First-principles data

Calculations on a (0 1 0) slab of Tl2PdSe2 (Pbam, #55) with r2SCAN yield a surface energy σ of 0.23 J m-2.
With r²SCAN+rVV10, we obtain for Bi2Te (P-3m1, #164) (remark: only rough, in a semimetal) an intermediate principal plasma energy normalized to the largest of 1.
Calculations on YAgSn (P63mc, #186) with r2SCAN yield a plasma energy ħω_p (r2SCAN) of 1.81 eV, a ρ(300 K) for 8 nm × 8 nm wire from r2SCAN of 89.3 micro-ohm cm, a phonon-limited resistivity at 77 K from the Ziman formula (r2SCAN) of 6.02 micro-ohm cm, a τ_Drude (300 K, r2SCAN) of 46.4 fs, a phonon-limited (1/ρ)(dρ/dT) at T = 300 K from r2SCAN of 0.350 % per K and a r2SCAN electrical resistivity anisotropy ratio (max/min) of 2.92.
Calculations on cubic perovskite BZO with r²SCAN+rVV10 yield a maximum acousto-optical figure of merit n⁶p²/(ρv³) for longitudinal sound waves of 0.31 10⁻¹⁵ s³/kg, a largest Brillouin scattering figure of merit n⁷p²/ρv of 31.9 10⁻⁹ m² s/kg, a pressure dependence of the mean index of refraction d⟨n⟩/dP of 0.21 10⁻³ per GPa and a largest stress-optical coefficient of 3.65 per TPa.
Calculations on MgSnP2 (I-42d, #122) (temperature: 300, mass of: Mg, mass: 112.4) with Boltzmann equation in r²SCAN+rVV10, with Mg's mass set to 112.4 yield an orientation-averaged phonon thermal conductivity at 300 K from the Boltzmann transport equation using r²SCAN and a modified mass for one element of 23.87 W/(m K), a largest principal value of the r2SCAN BTE lattice thermal conductivity tensor at 300 K with the mass of one element artificially altered of 25.34 W/(m K), a minimum over directions of the lattice thermal conductivity κl at 300 K from r2SCAN Boltzmann transport with mass substitution on one element of 23.14 W/(m K), a lattice thermal conductivity anisotropy κ_max/κ_min at 300 K with one element's mass changed (BTE, r2SCAN) of 1.10, an isotopically pure average lattice thermal conductivity at 300 K (r2SCAN, BTE, one element's mass changed) of 26.49 W/(m K) and a mean relative phonon linewidth at 300 K (BTE, r2SCAN, one element's mass changed) of 0.40 %.
Calculations on Ag2CdSiSe3S (Pmn21, #31) (temperature: 300) with r2SCAN yield a phonon thermal conductivity along the c axis at 300 K from r2SCAN Boltzmann transport calculations of 0.74 W/(m K).
With G₀W₀@r²SCAN, we obtain for Mg2PtSi2 (C2/m, #12) a G0W0 quasiparticle lifetime of electrons 2 eV above the Fermi level of 11.9 fs, a single-shot GW inelastic MFP of excited electrons at 2 eV of 6.7 nm, a single-shot GW inelastic MFP of excited electrons at 5 eV of 1.6 nm, a G0W0 hole lifetime at 2 eV of 7.4 fs and a hole λ_inel (2 eV, G₀W₀) of 4.3 nm.
With r2SCAN, we obtain for SrPd4Ag8 (I4/mmm, #139) a net magnetization of 0.00 μB/atom.